Simulation summary

We ran HSE06+D3(BJ) on AsS2Sc3Se4 (Cm) and found that its lowest optical phonon at the zone centre (negative if imaginary) is 71.51 cm⁻¹.

When ordered Al1.75In0.25O3 (Pm) is calculated with r²SCAN0, the calculated smallest direct gap is 5.837 eV.